* amorphous In-Ga-O with In:Ga = 2:1, O atom (bonded to 4 In; 3.51 Å from the defect) at an O vacancy holding one H (charge -1; as H on metal; the missing O was bonded to 2 In and 2 Ga; nearest metals In at 1.9 Å, Ga at 2.1 Å, In at 2.2 Å, Ga at 2.3 Å and Ga at 3.4 Å): HSE06 on r2SCAN geometries (remark: such values missed their lab check; a learned potential made the glass; it may ionize in a larger cell; metals trap two of the electrons, and in HSE06 such forms are almost never as stable as charge +1; includes a lasting rearrangement of the glass) quadrupole coupling C_Q of ¹⁷O 4.42 MHz
* C on Hf's site near the interface of monoclinic HfO2(001) on amorphous SiO2, 0.4 Å into the monoclinic HfO2 from interface 2, at a site bonded to 7 O, Fermi level at the VBM of monoclinic HfO2, against graphite and hcp Hf: HSE06 (remark: one site in one model; a hybrid's energy for a metal is a doubtful reference; not checked against measurements) formation energy (charge -1) 13.14 eV